First-principles data

DD-PBE0 on HSE06 geometries run on m-HfO2, Hf-site Y adjacent to Hf-site Si, charge 0, spin 1/2, about C1 symmetry, nucleus: O with 1 Si at 1.74 Å, 1 Hf at 2.24 Å and 1 Y at 2.77 Å, 2.13 Å from the atom with the most spin (remark: a lower, rearranged state exists) finished: ¹⁷O A_iso = -65.2 MHz, A_dip(¹⁷O) (A∥ = A_iso + 2A_dip) = -75.1 MHz, C_Q(¹⁷O) = 8.13 MHz, atomic spin population (Voronoi partitioning) = 0.461 electrons
PBEsol on HSE06 geometries run on alpha-Al2O3, O interstitial adjacent to Al-site Si, charge 0, spin 1/2, about C1 symmetry, nucleus: O with 3 Al at 1.83 to 1.94 Å and 1 O at 1.89 Å, 1.89 Å from the atom with the most spin (remark: this charge is never the stable one) finished: ¹⁷O A_iso = -46.7 MHz, A_dip(¹⁷O) (A∥ = A_iso + 2A_dip) = -75.2 MHz, C_Q(¹⁷O) = -4.36 MHz, atomic spin population (Voronoi partitioning) = 0.435 electrons